First-principles data

formula & symmetry & system & method & volume per atom [A^3/atom] \\
\hline
Ag3 Cu2 Sn1 & Amm2, orthorhombic & at 1.5 GPa & DFT-PBEsol & 16 \\